Q: What does DFT-PBE give for HfGeO4 [No. 7]?
A: The average Ge-site bond length (5 nearest neighbors) is 1.885 Å.